Computed values

Ca2 N4 Pu1 U1 in P2/m was studied in r2SCAN, where its average QTAIM atomic volume of Ca equals 12.5 Å3, its average QTAIM atomic volume of U equals 16.6 Å3, its average QTAIM atomic volume of Pu equals 17.9 Å3 and its average QTAIM atomic volume of N equals 15.6 Å3.